{"formula": "HfSiTe3", "sg": "Pnma", "xc": "r2SCAN+rVV10", "modulus of elasticity in shear [GPa]": 15, "Young's modulus of elasticity [GPa]": 36}